First-principles data

compound & symmetry & method & result \\
\hline
double perovskite Ba2BiO6Y & #225 & r²SCAN & bulk modulus 128 GPa \\
AuI2 & C2/m & r2SCAN+rVV10 & formation energy -0.02 eV per atom \\